According to PBE0-D3(BJ)//ωB97X-D3(BJ), the gas-phase reaction e + Sn(O)H → SnH + O⁺ + 2e (remark: not checked against measurements) has a thermochemical threshold energy at 0 K of 17.39 eV.